Simulation summary

Compound	System	Theory	Remark	Core-level Si 2p3/2 binding energy (from the Fermi level, calibrated to one measured line) [eV]
TaN(100) (cubic, clean, distorted)	Si atom (bonded to 4 Cl, and to Ta of the surface) of intact adsorbed SiCl4, surface coverage 0.65 nm⁻²	PBEsol ΔSCF on r2SCAN+rVV10 geometries	its lab check passed, but had no case like this; the thin slab distorts; the surface is metastable, as it has a lower form; partly dissociated, with a bond stretched by over 18%; the slab is probably too thin, so it may be 0.4 eV off; at best metastable, as a reacted form is lower	101.80